DFT results

CdZn3S2Te2 (space group P3m1) / r²SCAN+SOC (remark: doubtful: it includes the strain energy of another functional's geometry) / enthalpy of formation: -0.7 eV per atom